compound & system & method & newly formed Sc–O bond distance in the final state [Å] \\
\hline
low-cristobalite SiO₂(101) carrying 4.9 single (Q³) SiOH groups per 100 Å² & reaction O-H* + ScCp3 → O-Sc(C5H5)2* + CpH (first ligand exchange), calculated in a cell of 1.63 square nanometers & r²SCAN+rVV10 & 2.03 \\